First-principles data

We ran HSE on ZnInPSe (R3m) and found that its calculated E<sub>g</sub> (direct) is 1.72 eV.
We ran r2SCAN+rVV10 on ScInS3 (Cmc21) and found that its phononic thermal conductivity κ<sub>ph</sub> parallel to the crystallographic a axis at 300 K from the BTE at the r2SCAN level is 8.29 W/m-K, its lattice thermal cond. κ<sub>latt</sub> ∥ b (T = 300 K, r2SCAN, Boltzmann eq.) is 1.39 W/m-K, its κ<sub>L</sub>,c(300 K) from DFT (r2SCAN) + phonon BTE is 6.02 W/m-K, its cutoff MFP giving half of the total lattice thermal conductivity at 300 K by the BTE with the r2SCAN meta-GGA is 60.8 nm, its isotropic average of the lattice thermal conductivity tensor at 300 K without isotopic disorder (phonon Boltzmann equation, r2SCAN meta-GGA) is 5.25 W/m-K and its r2SCAN BTE 4ph share of heat-carrying phonon scattering at T = 300 K is 10.9 %.
When YPdSn (Pnma) is calculated with r²SCAN, the total magnetic moment per atom is 0.00 μB/atom.
When K<sub>2</sub>NaInAs<sub>2</sub> (Ibam, orthorhombic) is calculated with r2SCAN+rVV10, the bulk modulus K is 25 GPa.
We ran HSE on CaGa4O7 (C2/c) and found that its calculated E<sub>g</sub> (direct) is 4.48 eV.
We ran HSE on Cu<sub>2</sub>ZnSiTe<sub>2</sub>S<sub>2</sub> (P1, triclinic) and found that its calculated energy gap is 2.05 eV.
When Ba(ClO4)2 (Fddd) is calculated with r²SCAN, the elastic shear modulus is 16 GPa and the elastic modulus (E) is 41 GPa.
We ran r²SCAN on Pb<sub>15</sub>TiO<sub>17</sub> (Pmm2, orthorhombic) and found that its elastic shear modulus is 18 GPa and its elastic modulus (E) is 46 GPa.
We ran r²SCAN on Li<sub>3</sub>ScAs<sub>2</sub> (P-3m1, trigonal) and found that its D<sub>calc</sub> is 3.73 g/cm^3, its decomposition energy (negative if stable) is 26 meV/atom, its cohesive energy per atom is 3.47 eV atom⁻¹ and its N(E<sub>F</sub>) is 0.01 per eV per atom.
When La<sub>3</sub>SnO (Pm-3m, cubic) is calculated with Meep, on r2SCAN, the contrast of the reticle's dense line/space pattern is 93.9 % and the best focus (BF) difference between two pitches on the photomask is 14.7 nm.
When CaCoF<sub>6</sub> (R-3, rhombohedral) is calculated with r2SCAN+U+rVV10, the r2SCAN+U BTE 4ph share of heat-carrying phonon scattering at T = 300 K is 27.1 % and the phonon mean free path at 50% cumulative lattice thermal conductivity at 300 K (BTE, r2SCAN+U) is 8.3 nm.
We ran r²SCAN on a (321)-oriented surface of Mo<sub>2</sub>Si (I4/mcm, tetragonal) and found that its surface energy σ is 2.68 J/m2.
We ran r²SCAN on V<sub>6</sub>RhSi (Pm-3, cubic) and found that its D<sub>calc</sub> is 6.93 g/cm^3, its decomposition energy (negative if stable) is 23 meV/atom, its cohesive energy per atom is 5.18 eV atom⁻¹ and its N(E<sub>F</sub>) is 1.14 per eV per atom.
We ran r²SCAN on Zr<sub>5</sub>Si<sub>2</sub>As<sub>2</sub> (Cmce, orthorhombic) and found that its minimum over directions of the r2SCAN phonon-limited resistivity ρ at 300 K is 44.02 μΩ·cm.
We ran r2SCAN+rVV10 on a (10-12)-oriented surface of Tm<sub>10</sub>In<sub>3</sub>Sb<sub>3</sub> (P-62m, hexagonal) and found that its electron work function is 3.75 eV.
When Ta<sub>3</sub>Mo<sub>5</sub> (Immm, orthorhombic) is calculated with the bands' velocities (r2SCAN, with PBEsol's spin-orbit correction), the unscreened plasma frequency (r2SCAN, spin-orbit corrected where applicable) is 6.57 eV.
We ran r²SCAN on MgPtF<sub>6</sub> (Fm-3m, cubic) and found that its cell volume per atom is 14.9 A^3/atom.
When ordered Cd<sub>0.8</sub>Zn<sub>0.2</sub>Se (I-4, tetragonal) is calculated with r2SCAN+rVV10, the ΔE<sub>f</sub> is -0.74 eV atom⁻¹.
We ran r2SCAN, from the optical spectrum on PrCu2Si2 (I4/mmm) and found that its plasma frequency of the conduction electrons is 5.25 eV.
We ran r2SCAN+D4 on Sc2SBr2 (R-3m) and found that its bulk modulus K is 33 GPa.
When Zn2GeTe4 (I-42m) is calculated with strained cells' levels (r2SCAN, without spin-orbit coupling), the deformation potential E<sub>def</sub> of the valence band is 2.1 eV.
We ran Boltzmann equation in r2SCAN+U, with O's mass set to 27 on spinel nickel orthogermanate (temperature: 300, mass of: O, mass: 27.0) (remark: without scattering by spins) and found that its average lattice thermal conductivity at 300 K (BTE, r2SCAN+U) with the atomic mass of one element changed is 29.62 W/m-K, its largest principal value of the r2SCAN+U BTE lattice thermal conductivity tensor at 300 K after mass substitution on one element is 29.62 W/m-K, its smallest principal value of the lattice thermal conductivity tensor at 300 K from the Boltzmann transport equation with r²SCAN+U and a modified mass for one element is 29.62 W/m-K, its ratio of highest to lowest directional lattice thermal conductivity at 300 K from the Boltzmann transport equation with r2SCAN+U and a modified atomic mass for one element is 1.00, its isotopically pure κ<sub>lat</sub> at 300 K (orientational average, phonon BTE, r²SCAN+U, mass substitution on one element) is 30.68 W/m-K and its a-axis lattice thermal conductivity at 300 K (BTE, r2SCAN+U, atomic mass of one element modified) is 29.62 W/m-K.
When NaEr<sub>4</sub>Ge<sub>4</sub> (Pnma, orthorhombic) is calculated with r²SCAN (remark: 4f moments left out), the total magnetic moment per atom is 0.00 μB/atom.
We ran TASK on ZnBeTe<sub>2</sub> (I-42d, tetragonal) and found that its calculated smallest vertical gap minus fundamental gap at the TASK level is 0.10 eV.